DFT results

HSEsol run on SrNiSi(110) slab (P213), 8.8 Å thin film finished: density of electronic states g(E) within roughly 0.2 eV on either side of the Fermi level = 0.326 states/eV per atom